Calculated properties

LAK on r2SCAN geometries predicts that an In atom (bonded to 5 O; 1.82 Å from the defect) at an O vacancy (charge 0; the missing O was bonded to 3 In; nearest metals In at 1.7 Å, In at 1.8 Å, In at 2.1 Å, Zn at 3.1 Å and In at 3.2 Å) in amorphous InGaZnO₄ (a-InGaZnO₄) (remark: such values missed their lab check, which had only other elements; a learned potential made the glass) has a ¹¹⁵In NMR quadrupolar coupling parameter C_Q of -133 MHz.